First-principles data

At the r2SCAN meta-GGA level, HgCs2F6 (space group P63mc) shows a distance to the next valence band of its spin of 0.00 eV. At the r2SCAN meta-GGA level, Pd2MgSi (space group Pnma) shows a colour CIELAB (L*) of 78, a colour CIELAB (a*) of 2, a colour CIELAB (b*) of 4 and a colour CIELAB (C*) of 5. According to r²SCAN + SOC, Sr3BaO4 (space group Cmmm) has a valence spin splitting of 0.00 meV, a valence spin splitting coefficient α of 0.00 eV Å, a conduction spin splitting of 0.00 meV and a conduction spin splitting coefficient α of 0.00 eV Å. At the r2SCAN meta-GGA level, FeIr2Pt (space group I-4m2) shows a unscreened plasma energy of free electrons of 4.19 eV, a least unscreened plasma energy over polarisations of 4.05 eV, a plasmonic quality −ε1/ε2 at 633 nm of 0.02, a sunlight absorbed by an opaque piece of 32 %, a daylight through a 10 nm film of 9 % and a width of hyperbolic range of 0.00 eV.